First-principles data

Task: estimate the r2SCAN ΔSCF on r2SCAN+rVV10 geometries result for an Al atom (bonded to C and 2 Cl, and to Co of the surface) of intact adsorbed AlMeCl2 on clean CoSi2(111) with the surface stacking sequence Si/Co/Si (θ = 0.91 nm⁻²) (remark: not checked against measurements; at best metastable, as a reacted form is lower).
Answer: core-level Al 2p3/2 binding-energy shift (relative to Al bonded to C and 2 Cl in gaseous AlMeCl2, after adding the adsorbate-free surface's work function) -2.77 eV, initial-state part of the Al 2p3/2 shift (relative to Al bonded to C and 2 Cl in gaseous AlMeCl2, after adding the adsorbate-free surface's work function) -0.03 eV and final-state (screening) part of the Al 2p3/2 shift (relative to Al bonded to C and 2 Cl in gaseous AlMeCl2, after adding the adsorbate-free surface's work function) -2.74 eV